At the r2SCAN meta-GGA level, filled skutterudite Fe₄LaAs₁₂ (space group Im-3) shows an EF-referenced center of mass of the occupied As 4s partial DOS of -10.76 eV, an electron occupation of the 4p subshell per arsenic atom of 3.3 and an EF-referenced center of mass of the occupied As 4p partial DOS of -3.32 eV.
According to r2SCAN+rVV10, La₄BaTe₅ (space group C2/m) has an EF-referenced center of mass of the occupied Te 5s partial DOS of -12.11 eV, an electron occupation of the 5p subshell per tellurium atom of 4.6 and an EF-referenced center of mass of the occupied Te 5p partial DOS of -3.86 eV.
According to r2SCAN meta-GGA, AlTeS₂ (space group R-3m) has an EF-referenced center of mass of the occupied S 3p partial DOS of -4.40 eV.
According to r2SCAN meta-GGA, Yb₂CaLi₄As₂P₂ (space group Immm) has an EF-referenced center of mass of the occupied As 4p partial DOS of -2.53 eV, an electron occupation of the 3p subshell per phosphorus atom of 4.0 and an EF-referenced center of mass of the occupied P 3p partial DOS of -3.35 eV.
At the r2SCAN+rVV10 level, BiThSb (space group P4/nmm) shows an EF-referenced center of mass of the occupied Bi 6p partial DOS of -2.80 eV, an electron occupation of the 5s subshell per antimony atom of 1.5, an EF-referenced center of mass of the occupied Sb 5s partial DOS of -8.78 eV, an electron occupation of the 5p subshell per antimony atom of 3.6 and an EF-referenced center of mass of the occupied Sb 5p partial DOS of -1.98 eV.
According to r2SCAN+rVV10, Cs3NaU2Te6 (space group C2/m) has an EF-referenced center of mass of the occupied Te 5s partial DOS of -10.53 eV, an electron occupation of the 5p subshell per tellurium atom of 4.7 and an EF-referenced center of mass of the occupied Te 5p partial DOS of -1.98 eV.
According to r2SCAN meta-GGA, Ca2Ni4InSb3 (space group P-4m2) has an EF-referenced center of mass of the occupied Sb 5s partial DOS of -10.12 eV, an electron occupation of the 5p subshell per antimony atom of 4.0 and an EF-referenced center of mass of the occupied Sb 5p partial DOS of -3.67 eV.
According to r2SCAN meta-GGA, Y₄CSeS₂ (space group P2/m) has an EF-referenced center of mass of the occupied S 3p partial DOS of -4.89 eV.